First-principles data

| formula | system | theory | out-of-plane translational kinetic energy of the AlF group at time 7.04 fs [eV] | out-of-plane translational kinetic energy of the AlF group at time 14.48 fs [eV] | out-of-plane translational kinetic energy of the AlF group at time 23.37 fs [eV] | out-of-plane translational kinetic energy of the AlF group at time 37.62 fs [eV] | out-of-plane translational kinetic energy of the AlF group at time 50.63 fs [eV] | out-of-plane translational kinetic energy of the AlF group at time 66.79 fs [eV] |
|---|---|---|---|---|---|---|---|---|
| fluorinated α-Al2O3(0001), with 5.1 terminal F and 5.1 bridging F per nm² | recoil ejection of AlF from the surface, kick along the outward normal to the group AlF as a whole, which has 2 Al-O and 1 Al-F bonds to the surface and whose Al lies 1.61 Å below the highest atom, 1.37 nm² cell at 0 K, one trajectory after a recoil of 14.15 eV | r²SCAN molecular dynamics | 12.29 | 8.79 | 5.36 | 3.04 | 2.47 | 2.08 |